{"formula": "PtSi", "sg": "P6_3/mmc, No. 194", "xc": "PBE", "remark": "doubtful: it includes the strain energy of another functional's geometry", "energy relative to the Pnma structure [meV/atom]": 91.85}